{"formula": "Hg2STe", "sg": "P-4m2", "case": "Cl dopant on a Te site, 1 in 8", "xc": "BLYP", "remark": "doubtful: it includes the strain energy of another functional's geometry", "ΔE_sub [eV]": -0.55}